Computed values

indium gallium zinc oxide, Li diffusing interstitially, ordered crystalline, +1 charge state
functional: RPA+ on r²SCAN's orbitals
remark: this method missed its lab check
migration energy barrier in the [0 1 0] direction: 0.34 eV

carborundum, Fe diffusing interstitially, 3C, neutral, unpaired electrons: 2
functional: RPA+ on r²SCAN's orbitals
remark: this method missed its lab check
E_mig for diffusion in three dimensions: 2.88 eV